Simulation summary

At the HSE06 level, Cl_i in zinc-blende ZnS (F-43m) (ground-state configuration along the migration path) (remark: not checked against measurements) shows a ΔV_rel (q = -1, EF = EV) of 27.3 Å^3 and a charge-state -1 relaxation volume, Fermi level pinned to the conduction band edge of 17.1 Å^3.

At the DD-r²SCAN level, a Zn_Al-N_O pair in corundum (Al2O3) (lowest formation energy configuration for each q) (remark: not checked against measurements) shows a V_rel (q = 0) of 7.8 Å^3.

At the HSE06 level, a Sr_Hf-Nb_Hf pair in monoclinic HfO2 (lowest formation energy configuration for each q) (remark: not checked against measurements) shows a ΔV_rel (q = -1, EF = EV) of 9.5 Å^3, a charge-state -1 relaxation volume, Fermi level pinned to the conduction band edge of 9.4 Å^3, a strain derivative of the defect formation energy, dE_f/dε, for biaxial tension in the (001) plane, q = -1, EF at the VBM of -228 meV/% and a dE^f/dε under [100] uniaxial tension, charge state -1, EF = EV of -107 meV/%.

According to HSE06, a Nb_Sn-Ga_Sn pair in tetragonal rutile SnO2 (lowest formation energy configuration for each q) (remark: not checked against measurements) has a ΔV_rel (q = +1, EF = EV) of -5.0 Å^3 and a charge-state +1 relaxation volume, Fermi level pinned to the conduction band edge of 3.8 Å^3.

According to DD-r²SCAN, Zn on Ga's site next to interstitial Li in β-Ga2O3 (C2/m) (in its lowest form at each charge) (remark: not checked against measurements) has a ΔV_rel (q = +1, EF = EV) of 9.1 Å^3 and a charge-state +1 relaxation volume, Fermi level pinned to the conduction band edge of 16.2 Å^3.

According to DD-r²SCAN, a Si_Zr-N_O pair in monoclinic ZrO2 (P21/c) (lowest formation energy configuration for each q) (remark: not checked against measurements) has a ΔV_rel (q = +3, EF = EV) of -4.3 Å^3, a charge-state +3 relaxation volume, Fermi level pinned to the conduction band edge of -3.3 Å^3, a strain derivative of the defect formation energy, dE_f/dε, for biaxial tension in the (001) plane, q = +3, EF at the VBM of -6 meV/% and a dE^f/dε under [100] uniaxial tension, charge state +3, EF = EV of 17 meV/%.

At the r2SCAN level, a V_Al-N_i pair in Al2Pt (Fm-3m) (remark: only metastable, as the same atoms are lower as a pair) shows a ΔV_rel, 192-site supercell of 4.8 Å^3, a d_min(defect–Al) of 1.88 angstrom, a distance from the N defect atom to the center of the vacant site of 2.45 angstrom and a Bader charge of the N defect atom of -2.05 e.

At the HSE06 level, a Li_Al-Hf_Al pair in AlN (lowest formation energy configuration for each q) (remark: not checked against measurements) shows a ΔV_rel (q = -1, EF = EV) of 9.7 Å^3, a charge-state -1 relaxation volume, Fermi level pinned to the conduction band edge of 2.7 Å^3, a strain derivative of the defect formation energy, dE_f/dε, for biaxial tension in the (001) plane, q = -1, EF at the VBM of -439 meV/%, a rate of change of the formation energy with uniaxial-stress tensile strain along [100], q = -1, Fermi energy at the valence band edge, lowest value over orientations of -168 meV/% and a maximum strain derivative of the defect formation energy over orientations, uniaxial tension along [100], charge state -1, Fermi level at the VBM of -150 meV/%.

At the r2SCAN level, a C_i-Ti_Si pair in 4H-SiC (lowest formation energy configuration for each q) (remark: not checked against measurements) shows a ΔV_rel (q = -1, EF = EV) of 17.3 Å^3, a charge-state -1 relaxation volume, Fermi level pinned to the conduction band edge of 17.0 Å^3, a strain derivative of the defect formation energy, dE_f/dε, for biaxial tension in the (001) plane, q = -1, EF at the VBM of -573 meV/%, a rate of change of the formation energy with uniaxial-stress tensile strain along [100], q = -1, Fermi energy at the valence band edge, lowest value over orientations of -293 meV/% and a maximum strain derivative of the defect formation energy over orientations, uniaxial tension along [100], charge state -1, Fermi level at the VBM of -102 meV/%.

According to r2SCAN, He_i in VSi2 (P6222) (most stable position, He coordination: 1 V + 2 Si) (remark: rough, from a coarse k-mesh) has a relaxation volume of 8.5 Å^3.

According to HSE06, Cr on Ge's site in rutile GeO2 (P42/mnm) (in its lowest form at each charge) (remark: not checked against measurements) has a V_rel (q = 0) of 0.0 Å^3.

At the r2SCAN level, F on O's site next to Ti on Hf's site in HfZrO4 (Pc) (an ordered alloy, in its lowest form at each charge) (remark: not checked against measurements) shows a V_rel (q = 0) of -1.2 Å^3.

According to HSEsol, an O_N-B_Si pair in sinoite (Si2N2O) (lowest formation energy configuration for each q) (remark: the pair may not be bound; not checked against measurements) has a ΔV_rel (q = -2, EF = EV) of 1.8 Å^3, a charge-state -2 relaxation volume, Fermi level pinned to the conduction band edge of -17.1 Å^3, a strain derivative of the defect formation energy, dE_f/dε, for biaxial tension in the (001) plane, q = -2, EF at the VBM of -160 meV/% and a dE^f/dε under [100] uniaxial tension, charge state -2, EF = EV of -55 meV/%.

According to r2SCAN, interstitial O next to a vacancy of Si in LaSi2 (I41/amd) has a ΔV_rel, 216-site supercell of 2.4 Å^3, a d_min(defect–Si) of 1.70 angstrom, a distance from the O defect atom to the center of the vacant site of 2.54 angstrom and a Bader charge of the O defect atom of -1.57 e.

According to r2SCAN, P_i in NiSi (Pnma) (non-ground-state site, P occupying an Ni site and displacing that Ni, CN 3 Ni / 4 Si, host Ni off lattice sites, d = 0.54 Å to nearest ideal Ni site) (remark: rough, from a coarse k-mesh) has a relaxation volume of 17.8 Å^3.

According to HSE06, S_As in CuAu-I ordered In0.5Ga0.5As (ordered alloy, ground-state structure in each charge state) (remark: not checked against measurements) has a ΔV_rel (q = +1, EF = EV) of -1.7 Å^3, a charge-state +1 relaxation volume, Fermi level pinned to the conduction band edge of 14.9 Å^3, a strain derivative of the defect formation energy, dE_f/dε, for biaxial tension in the (001) plane, q = +1, EF at the VBM of -28 meV/%, a minimum strain derivative of the defect formation energy over orientations, uniaxial tension along [100] of the tetragonal cell, charge state +1, Fermi level at the VBM of -19 meV/% and a strain coefficient of the formation energy (tension positive) for uniaxial loading along [100] of the tetragonal cell with free lateral relaxation, most positive over orientations, charge +1, Fermi level at EV of -8 meV/%.